GGA-PBEsol gives the band of the O-H stretch of OH bonded to Si (2 modes per cell) at the reacting site before the step O-H* + HfCl4 → O-HfCl3* + HCl on α-cristobalite SiO2(101) surface with 2.4 trimethylsiloxy and 2.4 OH groups per nm² (cell covering 1.6 square nanometres) (remark: one of several forms of this termination) an average length of the stretching bonds of 0.974 angstrom.
optB88-vdW//rev-vdW-DF2 gives the reaction Ni(CH2CHCH2)2* → Ni(CH2CHCH2)* + CH2CHCH2* on Ni-terminated δ-Ni2Si(100) (axes b < a < c) precovered with 2.9 N(CH3)2 per nm² (1.05 nm² cell) (remark: the same calculation in rev-vdW-DF2 missed its lab check on clean surfaces' barriers; the layer rearranges into a higher form than its reference, and a lower one may exist; the clean surface was searched harder than the layer; DFT didn't follow the whole path; it binds differently on the clean surface) a transition-state destabilization relative to the clean surface, both energies referenced to the gas (positive = less stable) of 1.53 eV.
B3LYP-D4/C-PCM predicts that the intermediate in the aqueous cleavage of the Si-O bond of Si(OH)3-OC(O)CH3 (a cluster model of deposited SiO2) by HF2⁻ (3 further explicit waters, etchant at 1 mol/L, associative path; at this point: adduct) has a Si–O distance to the leaving group of 1.898 angstrom, an interatomic distance between Si and F in the new bond of 1.694 angstrom and an angle between the newly bound group and the leaving group at the reaction center of 176 °.
harmonic transition-state theory on optB88-vdW//rev-vdW-DF2 gives the Ir(acac)(CO)2* → Ir(CO)2* + acac* step on iridium (211) precovered with 5.5 H per nm² (1.82 nm² cell, acac: acetylacetonate) (remark: the same calculation in rev-vdW-DF2 missed its lab check on clean surfaces' barriers; an adsorbed state may be short-lived; may be too fast, as any rise to the separated fragments isn't counted) a log10 k_fwd (s⁻¹) at 200 °C of 11.1, a log10 k_fwd (s⁻¹) at 300 °C of 11.6 and a log10 k_fwd (s⁻¹) at 400 °C of 11.9.
r²SCAN gives a Ga atom (with a share of the trapped electrons; neighbours O at 1.86, 1.88 and 1.89 Å; nearest metal In at 2.86 Å; 1.56 Å from the defect) at an O vacancy (charge 0; the missing O was bonded to 2 In and 1 Ga; nearest metals Ga at 1.6 Å, In at 1.9 Å, In at 2.6 Å, Ga at 3.1 Å and In at 3.6 Å) in amorphous In-Ga oxide (In:Ga = 2:1) (remark: not checked against measurements; a learned potential made the glass; with the core hole its sign may differ) an initial-state Ga 1s core-level binding energy shift relative to the Ga average in the defect-free film of 0.02 eV and an initial-state contribution to the Ga 1s binding energy shift, referenced to the same atom with no defect present of 0.32 eV.
optB88-vdW//rev-vdW-DF2 predicts that an adlayer of N(CH3)3 on Al/Ru-terminated RuAl(110) (1.01 nm² cell) (remark: not checked against measurements; at best metastable in rev-vdW-DF2) has a mean energy of adsorption per adsorbed species at 3.0 nm⁻² (more negative = stronger binding, zero = unbound) of -0.84 eV and a mean energy of adsorption per adsorbed species at 3.9 nm⁻² (more negative = stronger binding, zero = unbound) of -0.57 eV.
ωB97M-V//ωB97X-D3(BJ) predicts that the reactant complex of the gas-phase protolysis MnCp2 + CH3CH2OH → Mn(CH3CH2O)Cp + CpH (sextet) (remark: not checked against measurements; a ground state's spin is unsure) has a relative enthalpy at 298 K (vs. separated reactants) of -33.2 kJ/mol.
DD-PBE0 on HSE06 geometries predicts that Ti on the Mg site next to interstitial H (Ti_{Mg}–H_{i}) in MgO (charge 0, spin 1/2, about Cs symmetry, nucleus: O with 5 Mg at 2.00 to 2.25 Å, 1 H at 2.01 Å and 1 Ti at 2.18 Å, 2.18 Å from the atom with the most spin) has an a_iso(¹⁷O) of 4.62 MHz, a ¹⁷O dipolar hyperfine coupling T (A∥ = a_iso + 2T) of -4.64 MHz and a ∫(ρ↑ − ρ↓) dV over the atom's Voronoi cell of 0.022 electrons.
harmonic transition-state theory on r²SCAN+rVV10//rev-vdW-DF2 gives the reaction CoCp(CO)* → Co(CO)* + (Cp)* on Co(0001) (remark: the same calculation in rev-vdW-DF2 missed its lab check on barriers; a ligand is bound by another atom than usual; the saddle has no imaginary mode on a rigid slab; its magnetic state may differ from rev-vdW-DF2's; the barrier may be far too high, as the path may not begin at the reactant's lowest pose) a 300 °C reverse rate constant per site at unit coverages, log10(k/s⁻¹) of 10.0.
r²SCAN on HSE06 geometries predicts that Ga on the Sn site next to In on the Sn site (Ga_{Sn}–In_{Sn}) in rutile SnO2 in P42/mnm (charge -1, spin 1/2, about Cs symmetry, nucleus: O with 1 Ga at 2.13 Å, 1 Sn at 2.16 Å and 1 In at 2.28 Å, with the most spin) has a ¹⁷O nuclear quadrupole coupling e²Qq/h of -11.4 MHz and a ∫(ρ↑ − ρ↓) dV over the atom's Voronoi cell of 0.798 electrons.
HSE gives an H at an O vacancy site in amorphous In Al oxide with In and Al in the atomic ratio 2:1 (remark: a learned potential made the glass; not checked against measurements) a standard deviation among sites of the energy per H to fill the vacancy from gaseous H2, empty vacancy at q = 0, filled vacancy at q = +1, Fermi level at the conduction band edge of 0.24 eV and a standard deviation among sites of the energy per H to fill the vacancy from gaseous H2, empty vacancy at q = +2, filled vacancy at q = +1, Fermi level at the conduction band edge of 0.47 eV.
r²SCAN+rVV10 predicts that the reaction Al-O + H2 → Al-H + H-O of one molecule with one Al-O bond in Zr2Al2O7 with an amorphous structure (product end of the path, representative 1.83 Å Al–O bond, Al with 5 O, departing O with 2 Al and 1 Zr at 105° and 152° to the bond) (remark: a learned potential made the glass; other bonds change too) has a net atomic charge on the attacked Al (Bader) of 2.48 e, an AIM charge on the departing oxygen atom of -1.48 e, a partial charge (Bader) on the attacking H of the molecule of -0.67 e and an AIM charge on the hydrogen atom being transferred of 0.61 e.
r²SCAN gives La on the Al site (La_{Al}) in cubic Ga3AlP4 in P-43m (atomically ordered alloy) a Bader charge of the La atom in charge state 0 of 1.67 e.
DD-RSH-CAM predicts that interstitial Pd (Pd_{i}) in orthorhombic MgZnO2 in Pmc21 (atomically ordered alloy) (remark: a lower state may be missing; this method missed its lab check on levels) has an E_ZPL (electron capture, initial charge +2) of 3.05 eV, a relaxation energy for electron capture in charge state +2 of 1.87 eV, an emission peak energy for radiative electron capture in charge state +2 of 1.18 eV and a full width at half maximum of the emission band at room temperature for electron capture at charge +2 of 0.84 eV.
r²SCAN gives an O atom (bonded to 3 In; to 3 In and 1 Zn without the defect; 3.60 Å from the defect) at two interstitial H from a split H2 (charge 0; as one H on metal and a hydroxyl; the metals nearest to either H are Zn at 1.6 Å, Zn at 2.4 Å, In at 2.5 Å, Zn at 2.6 Å and In at 2.7 Å) in non-crystalline In-Zn oxide of metal composition In:Zn = 2:1 (remark: not checked against measurements; a learned potential made the glass; with the core hole its sign may differ) an initial-state O 1s core-level binding energy shift relative to the O average in the defect-free film of -0.43 eV and an initial-state contribution to the O 1s binding energy shift, referenced to the same atom with no defect present of -0.09 eV.
r²SCAN predicts that an In atom (bonded to 5 O; 2.97 Å from the defect) at interstitial H (charge +1; as a hydroxyl; nearest metals Ga at 2.5 Å, In at 2.7 Å, In at 3.0 Å, Zn at 3.0 Å and Ga at 3.1 Å) in amorphous multicomponent oxide with In, Ga and Zn cations in a mole ratio of 1:2:1 (remark: not checked against measurements; a learned potential made the glass; without the cell's charged background, about 0.2 eV higher per unit of positive charge; with the core hole its sign may differ) has an initial-state In 1s core-level binding energy shift relative to the In average in the defect-free film of 0.39 eV and an initial-state contribution to the In 1s binding energy shift, referenced to the same atom with no defect present of 0.08 eV.
PBEsol on HSE06 geometries gives Ge on the Al site next to Ti on the Al site (Ge_{Al}–Ti_{Al}) in AlN (charge +1, spin 1/2, about Cs symmetry, nucleus: Ge with 4 N at 1.86 to 1.89 Å, part of the defect, 3.24 Å from the atom with the most spin) (remark: the isotropic part lacks core polarization) a ⁷³Ge Fermi contact hyperfine interaction of -41.3 MHz and a b(⁷³Ge) (hyperfine tensor with A∥ = a + 2b) of -0.94 MHz.
r²SCAN gives an extra Br atom in amorphous WSi2 (mean over cells, at the most stable site) (remark: a most stable site has a host atom moved to another place, and a lower one may have been missed; a learned potential made the glass) a distance from Br to the nearest host atom of 2.51 angstrom and a coordination number of Br of 3.7.
HISS gives a Ga-site vacancy close to the interface of Si3N4 on the polar Al0.25Ga0.75N faces (interface 1 (Si3N4 against metal-polar (0001) Al0.25Ga0.75N), 5.8 Å into Al0.25Ga0.75N, bonded to 4 N) (remark: one site in one model; the defect moves or rebonds away from this site; the same calculation in HSE06 missed its lab check) an energy of the +4/+3 transition level relative to the valence-band edge of Al0.25Ga0.75N of 0.44 eV and an energy of the +3/0 transition level relative to the valence-band edge of Al0.25Ga0.75N of 1.26 eV.
RPBE//rev-vdW-DF2 predicts that the reaction HI* → H* + I* on Ru(0001) precovered with 1.9 (EtCp) per nm² (1.59 nm² cell) (remark: the clean surface's value is doubtful; the clean surface's cell may differ in width) has a transition-state destabilization relative to the clean surface, both energies referenced to the gas (positive = less stable) of 0.75 eV.
r²SCAN+rVV10//rev-vdW-DF2 predicts that SiCl4 on NiSi2(111) with Si termination and an Cl precoverage of 5.2 per nm² (1.15 nm² of surface per periodic cell) (remark: the same calculation in rev-vdW-DF2 missed its lab check on clean surfaces) has an adsorption energy E_ads (negative = bound) of -0.51 eV and an adsorption energy relative to that on the clean surface (positive = destabilized) of -0.09 eV.
HISS predicts that Sc on the Ge site (Sc_{Ge}) in rutile GeO2 (spin magnetic moments of 1 and 0 μB in charge states 0 and -1, respectively) (remark: such values missed their lab check) has an effective phonon energy ħΩ in charge state 0, along the 0/-1 configuration coordinate of 41 meV, a reorganization energy in charge state -1, from the optimized geometry of charge state 0 of 1.56 eV, a Huang–Rhys factor in charge state -1, starting from the geometry of charge state 0 of 31, an effective phonon energy ħΩ in charge state -1, along the 0/-1 configuration coordinate of 45 meV and a full width at half maximum of the emission band at 0 K for electron capture at charge 0 of 0.67 eV.
RPBE gives a Si dangling bond back-bonded to three Si atoms near the SiO2/Si(001) interface (model 3) (0.8 Å into the Si from interface 2, total charge 0, reaction: Si• + HF → Si-F + H) (remark: one path at one site in one model; the released atom ends up bonded, not free; not checked against measurements) an energy barrier from the initial state to the transition state of 0.92 eV.
DD-r²SCAN predicts that Sc on the Ce site (Sc_{Ce}) in fluorite CeO2 (spin magnetic moments of 1 and 0 μB in charge states 0 and -1, respectively) has a configuration-coordinate difference ΔQ between the q = 0 and q = -1 equilibrium geometries of 3.02 amu^½ Å and a maximum displacement of any atom between the q = 0 and q = -1 geometries of 0.26 angstrom.